{"compound": "Sr2TaPt4Si3", "space_group": "P-4m2", "method": "r²SCAN", "theoretical density [g/cm^3]": 10.68, "mean nearest-neighbor separation [Å]": 2.641, "unit-cell edge length a [Å]": 4.342, "c-axis length [Å]": 10.07, "mean bond length between the Sr site and its 16 nearest neighbours [Å]": 3.314}